Calculated properties

the study of a defect in HSE06 (with r2SCAN's lattice and size correction) run on RuTeSe (P213), V_Se finished: depth of the deepest Se vacancy level from the nearest band edge (HSE06) = 0.58 eV, HSE06 donor charge transition level below the conduction band minimum = 0.75 eV